Calculated properties

GeI2 (P6_3mc), freestanding sheet, 2 layers
functional: rev-vdW-DF2
hole mass (harmonic mean over directions): 1.101 m_e

HfZrMo (I4mm), (100) face, 8.4 Å film
functional: r2SCAN+SOC
density of states within about 0.2 eV of the Fermi level: 1.230 states/eV per atom

LaCoIn5 (P4/mmm)
functional: PBEsol+DMFT
largest lasting moment of a d shell in the paramagnet: 0.165 μB
largest instantaneous moment of a d shell: 1.414 μB

Au7AgIn6Sn2 (Pmm2), Ga substituting for Sn (next to 2 Ag and 5 Au), 1 in 4
functional: HSE06
density of states within about 0.4 eV of the Fermi level: 0.286 states/eV per atom

Ti4V2C3N3 (P3m1), neutral C self-interstitial, 48-atom cell, from the pure elements
functional: PBEsol
formation energy: 5.47 eV

MnRh5Se8 (I-4m2)
functional: PBEsol
lattice constant a: 7.233 Å
lattice constant c: 10.27 Å

Sc2Pd3Al (P-3m1), neutral Sc-on-Pd antisite defect (next to 3 Al, 6 Pd and 5 Sc), 48-atom cell
functional: r2SCAN+SOC
density of states within about 0.4 eV of the Fermi level: 0.565 states/eV per atom

Mo2WAl (P4/mmm)
functional: PBEsol
density of states within about 0.4 eV of the Fermi level: 0.961 states/eV per atom
shear modulus (Hill average): 79.93 GPa
Young's modulus (Hill average): 215.1 GPa
elastic constant C11: 308.1 GPa
elastic constant C12: 183.6 GPa
elastic constant C13: 199.9 GPa

Sc3WHf3N8 (R-3m)
functional: OFR2
density of states within about 0.4 eV of the Fermi level: 0.295 states/eV per atom

CdHg3Se3Te (R3m), neutral Te-on-Cd antisite, 32-atom cell
functional: r2SCAN
mean outward shift of the defect site's first shell of neighbours: 0.105 Å
largest shift of a host atom: 0.251 Å

Co3PdNi3 (R3), Zn substituting for Pd, 1 in 4
functional: BEEF-vdW
density of states within about 0.4 eV of the Fermi level: 1.125 states/eV per atom
spin polarisation near the Fermi level: -68.27 %
net spin moment of the cell: 27.86 μB
largest spin moment on one atom: 1.750 μB

Rh3In (I4/mmm), Ni substituting for Rh (site 2 of 2), 6.67% Ni
functional: r2SCAN
lattice constant a: 3.936 Å
lattice constant c: 7.709 Å
mean distance from the doped site to its 12 nearest neighbours: 2.743 Å
change in volume per atom: -0.896 %

BaMgAu (P4/nmm), (101) face, 15.9 Å film
functional: r2SCAN+SOC
surface energy: 0.69 J/m2

VMo4Si10 (I4/mmm), As substituting for Si (site 1 of 5), 10% As
functional: r2SCAN+D3(BJ)-ATM+SOC
density of states within about 0.4 eV of the Fermi level: 0.146 states/eV per atom

IrRh2Co4 (C2/m), (100) face, 12.7 Å film
functional: LDA
magnetic moment: 1.03 μB/atom

ZrTa5Ru8Ga2 (P2/m)
functional: PBEsol
calculated band gap: 0.00 eV

Sc6Zn2Cd3Si (Amm2)
functional: LDA
remark: doubtful: it includes the strain energy of another functional's geometry
energy of mixing from Sc6Zn5Si and Sc6Cd5Si in the Cmmm structure: 22.74 meV/atom

AlB2-type ZrB2 (P6/mmm)
functional: LDA+SOC
density of states within about 0.4 eV of the Fermi level: 0.104 states/eV per atom

ErPdAsP (P4/nmm)
functional: PBEsol
formation energy: -0.95 eV/atom

Pb5SnTe6 (P-3m1), Bi substituting for Pb (site 1 of 3), 1 in 15
functional: MACE-MPA-0 (machine-learned potential)
substitution energy: 0.40 eV

TiNb3CN3 (R3m), (11-20) face, 7.7 Å film
functional: r2SCAN+SOC
density of states within about 0.2 eV of the Fermi level: 0.354 states/eV per atom

HfMoN (P4/nmm), C substituting for N, 1 in 8
functional: BEEF-vdW
density of states within about 0.4 eV of the Fermi level: 0.437 states/eV per atom

In3GaP2Sb2 (R3m), neutral In vacancy (next to 4 P), 32-atom cell, from the pure elements
functional: r2SCAN+D3(BJ)
formation energy: 4.00 eV

Ti4AgC3 (P6_3/mmc), Au substituting for Ag, 25% Au
functional: r2SCAN+SOC
density of states within about 0.4 eV of the Fermi level: 0.420 states/eV per atom